Simulation summary

r2SCAN predicts that the (01-15) facet of copper scandium sulfide Cu3Sc5S4 [R-3m] (remark: perhaps lowered by a distortion) has a surface energy of 0.88 J/m2.
r2SCAN predicts that the (130) facet of barium titanium sulfide BaTiS3 [Cc] has a surface energy of 0.43 J/m2.
r2SCAN predicts that the (10-11) facet of α-B2O3 [P3121] has a surface energy of 0.38 J/m2. Experiment gives B2O3 (phase not stated) a mean surface energy of 0.096 J/m² (solid).
r2SCAN predicts that the (211) facet of iron beryllium silicide FeBeSi [I4mm] (spin-restricted) (remark: may be polar) has a surface energy of 2.69 J/m2.
r2SCAN gives the (021) facet of Mn-Co-Al compound Mn2Co3Al [Cmmm] a surface energy of 2.22 J/m2.
r²SCAN+rVV10 predicts that the (0001) facet of BrCrS [P-3m1] has a surface energy of 0.13 J/m2.
r2SCAN predicts that the (110) facet of AlNO2Si [Cc] (remark: may be polar) has a surface energy of 1.67 J/m2.
r2SCAN predicts that the (211) surface of ice VIII (H2O) [I41/amd] has a surface energy of 0.32 J/m2. In experiments on H2O (ice, P63/mmc), the mean surface energy is 0.12 J/m² (273 K).